the reactant complex of the gas-phase protolysis NbCl5 + PH3 → Nb(PH2)Cl4 + HCl (singlet) was studied in ωB97X-D3(BJ), where its scissile Nb–Cl bond distance equals 2.32 Å, its Nb-Cl Mayer bond order (bond broken by the reaction) equals 1.10, its scissile H–P bond distance equals 1.41 Å, its H-P Mayer bond order (bond broken by the reaction) equals 0.95, its d(Nb–P) for the bond formed by the reaction equals 2.65 Å and its Mayer bond index of the Nb-P bond that the reaction creates equals 0.61.